First-principles data

When Pb_Ge at the 90° Shockley partial in germanium (Ge) (No. 227) (Burgers vector 1/6⟨112⟩, line along ⟨110⟩, glide plane (111), core structure: glide set, with the double-period reconstruction, one defect per 16.1 Å of line) is calculated with DFT-r2SCAN, the d_NN(Pb) at the dislocation core, q = 0 is 2.68 Å, the Loewdin partial charge of the lead atom at the dislocation core, for overall defect charge 0 is 0.17 e, the distance r from the core center, most stable site, charge state 0 is 4.2 Å and the excess Voronoi volume, in the undecorated dislocation core, of the lowest-energy site for defect charge 0 is 7.2 %.